r2SCAN on r2SCAN+rVV10 geometries gives a Cl atom (in Cl4W; bonded to W, and to Ni of the surface; one of 2 alike) of reacted WCl6 (split into Cl4W (on Ni and Si) and 2 × Cl (on Si)) on bare NiSi(010), in the setting Pnma, whose b is the shortest axis (coverage 0.89 per nm²) (remark: the thin slab distorts; the surface is metastable, as it has a lower form; other products may be lower) a net Bader charge of the chlorine atom in the ground state of -0.53 e, a Q_Bader of Cl (final state, incl. core-hole charge) of -0.01 e, a screening electrons gained by the adsorbate with the core hole (Bader count, which overstates charge transfer) of 0.74 and a difference between the highest and lowest initial-state Cl 2p3/2 shifts of like atoms of 0.24 eV.